Computed values

## 1T-HfS2 (space group P-3m1), Ge on Hf's site
r²SCAN+rVV10 results
closest germanium–sulfur distance, charge state -2: 2.55 Å
distance of the Ge atom from the lattice site, charge -2: 0.01 Å